First-principles data

* a-Ga-Zn-O (cation ratio Ga:Zn = 1:5), Zn atom (neighbours O at 1.94, 1.95 and 1.98 Å; H at 1.64 Å; nearest metal Zn at 2.59 Å; 1.64 Å from the defect) at interstitial H (charge -1; as H on metal; nearest metals Zn at 1.6 Å, Zn at 1.7 Å, Zn at 2.4 Å, Zn at 2.4 Å and Zn at 3.0 Å): HSE06 ΔSCF on r2SCAN geometries (remark: not checked against measurements; a learned potential made the glass; usually not the lowest form at this charge; without the cell's charged background, about 0.2 eV higher per unit of positive charge) Zn 2p binding energy relative to the average for zinc in the defect-free film 0.15 eV